Compound, Symmetry, System, Functional, Remark, Highest zone-center phonon frequency [cm-1]
HfTi3Al2, P-3m1, -, MACE-MPA-0 (machine-learned potential), without LO-TO splitting, 342
Zr2SnS2Se4, P3m1, "+2.4% uniaxial strain along [11-20], other dimensions held", rVV10, without LO-TO splitting, 296
Ga2PbBr6, R3, -, r2SCAN+D3(BJ), without LO-TO splitting, 315
CaZnSn, P6_3mc, -, PET-MAD-S 1.6 (machine-learned potential), without LO-TO splitting, 218
Cr3Cu2, I4/mmm, at 4 GPa, DFT (r2SCAN), doubtful; without LO-TO splitting, 276
Ba2CuS3, Immm, -, HSE12, without LO-TO splitting, 296
ordered ZnS0.5Se0.25Te0.25, I-42m, -, DFT (r2SCAN), without LO-TO splitting, 293
Ti2CoIr3, R-3m, -, SevenNet-0 (machine-learned potential), without LO-TO splitting, 358